When a surface Ti atom (bonded to H and 7 Si, and to N and Si of the adsorbate; 0.1 Å above the adsorbate-free surface's top heavy atom) beside reacted trisilylamine (split into H8NSi3 (on Si and Ti) and H (on Si and Ti)) on clean C54-TiSi2(001) (coverage 0.64 per nm²) is calculated with r2SCAN ΔSCF on r2SCAN+rVV10 geometries (remark: its lab check passed, but had no case like this; the thin slab distorts; the surface is metastable, as it has a lower form; its calibration, in a metal, may not carry over; other products may be lower), the Ti 2p3/2 binding energy (referenced to the Fermi level, calibrated to one measured line) is 453.98 eV.
We ran r2SCAN ΔSCF on r2SCAN+rVV10 geometries on a surface Ti atom (bonded to 5 N, and to N of the adsorbate; 0.1 Å below the adsorbate-free surface's top heavy atom) beside intact adsorbed BuNH2 on clean (100) surface of TiN (coverage 0.86 per nm²) (remark: its lab check passed, but had no case like this; its calibration, in a metal, may not carry over) and found that its Ti 2p3/2 binding energy (referenced to the Fermi level, calibrated to one measured line) is 454.88 eV.